DFT results

[ωB97M-V//r2SCAN+rVV10] amorphous SiO2 with an OH coverage of 4.1 nm⁻², etch step (*O)2Si(OH)2 + HF(g) → (*O)2SiF(OH) + H2O(g) (HF replacing OH, with a neighbouring group of the surface as the proton's relay), Si site with initial Si–O bond lengths of 1.60, 1.63, 1.64 and 1.64 Å, cell area 1.45 nm² (remark: not checked against measurements; a better way to the gas may need less; one patch of a glass that a learned potential made; one site of one small amorphous model; the surface is metastable, as it has a lower form): desorption energy (E_des) of the gas-phase product = 0.28 eV
[ωB97M-V//r2SCAN+rVV10 with a CCSD(T) cluster correction] chlorine-terminated Si(001)-2×1 surface, in-plane strain −1.5% (positive = tensile), reaction SiH4(g) + Cl* → H* + SiH3Cl(g) (exchange with a surface group; the two bonds swap partners) at a surface Si atom, slab model with a 2.29 nm² lateral cell (remark: not checked against measurements; includes a rearrangement after desorption): E_des of the gaseous product = -0.06 eV